* CrPt2 (Fmmm), neutral Pt vacancy, 36-atom cell: r2SCAN+rVV10 density of states N(E) averaged over approximately EF ± 0.4 eV 0.663 states/eV per atom, spin polarization near the Fermi level 0.76 %, net magnetic moment of the simulation cell (spin only) 0.220 Bohr magnetons, maximum atom-resolved spin moment 3.034 Bohr magnetons
* trigonal TiSi3TaC5 (#156): DFT (LDA) density of states N(E) averaged over approximately EF ± 0.4 eV 0.205 states/eV per atom
* tetragonal Al5CoNb (#123), point defect V(Nb)^{×}, supercell of 28 atoms: DFT-r2SCAN density of states N(E) averaged over approximately EF ± 0.4 eV 0.365 states/eV per atom
* tetragonal AlCuCr (#129), point defect Cd(Al), 1/8 substitution: DFT-r2SCAN density of states N(E) averaged over approximately EF ± 0.4 eV 0.415 states/eV per atom
* La5Ir2Sn (Fmmm), neutral Sn interstitial, 32-atom cell: optB88-vdW density of states N(E) averaged over approximately EF ± 0.4 eV 0.898 states/eV per atom
* Nb3In (Pm-3n), Sc substituting for Nb, 1 in 24: DFT-HSE06 density of states N(E) averaged over approximately EF ± 0.4 eV 0.870 states/eV per atom
* L12 PtFe3 (#221), point defect Pd(Pt), 1/8 substitution: DFT-PBEsol density of states N(E) averaged over approximately EF ± 0.4 eV 1.229 states/eV per atom, spin polarization near the Fermi level -28.58 %, net magnetic moment of the simulation cell (spin only) 65.08 Bohr magnetons, maximum atom-resolved spin moment 2.651 Bohr magnetons
* PtCu3 (Pm-3m), Bi substituting for Pt, 1 in 8: DFT-HSE06 density of states N(E) averaged over approximately EF ± 0.4 eV 0.203 states/eV per atom
* Cu2In3Ga (P-4m2), neutral O interstitial, 24-atom cell: DFT-r2SCAN density of states N(E) averaged over approximately EF ± 0.4 eV 0.309 states/eV per atom
* tetragonal ZnAgMn (#129), point defect C(i)^{×}, supercell of 24 atoms: DFT (LDA) density of states N(E) averaged over approximately EF ± 0.4 eV 0.572 states/eV per atom, spin polarization near the Fermi level -19.33 %, net magnetic moment of the simulation cell (spin only) 22.41 Bohr magnetons, maximum atom-resolved spin moment 3.238 Bohr magnetons
* NiAs-type aluminum arsenide, point defect Mg(Al), 1/18 substitution: DFT-r2SCAN density of states N(E) averaged over approximately EF ± 0.4 eV 0.255 states/eV per atom
* Ca3Pt4Ga4 (I-42m), neutral Ca vacancy (site 2 of 2), 33-atom cell: DFT (LDA) density of states N(E) averaged over approximately EF ± 0.4 eV 0.404 states/eV per atom
* SrCuIn3 (I4mm), Ag substituting for Cu, 1 in 5: vdW-DF-C09 density of states N(E) averaged over approximately EF ± 0.4 eV 0.389 states/eV per atom
* monoclinic Ga2MgPt2 (#8): DFT-HSE06 density of states N(E) averaged over approximately EF ± 0.4 eV 0.289 states/eV per atom, mixing energy relative to Pt2Mg3 and Pt2Ga3 in the P-3m1 structure -50.69 meV per atom
* Mn2Co3Ge (P-3m1), Al substituting for Ge, 1 in 6: DFT-r2SCAN density of states N(E) averaged over approximately EF ± 0.4 eV 0.556 states/eV per atom, spin polarization near the Fermi level 53.34 %, net magnetic moment of the simulation cell (spin only) 53.12 Bohr magnetons, maximum atom-resolved spin moment 3.197 Bohr magnetons
* MgZr3Pt2PdIn2 (Cm), neutral Zr vacancy (13-fold site), 27-atom cell: DFT-HSE06 density of states N(E) averaged over approximately EF ± 0.4 eV 0.471 states/eV per atom